Computed values

r²SCAN+rVV10 gives a (0 0 1) slab of InBr2F (C2/m, No. 12) an EA (slab functional) of 4.38 eV and an ionization energy calculated with the slab's functional of 7.58 eV.
r²SCAN+rVV10 gives a (0 0 1) slab of bismuth oxyselenide (I4/mmm, No. 139) an EA (slab functional) of 4.66 eV and an ionization energy calculated with the slab's functional of 5.52 eV. Experiment gives Bi2O2Se (I4/mmm) an ionisation energy of 5.1 eV (n-type, valence band level).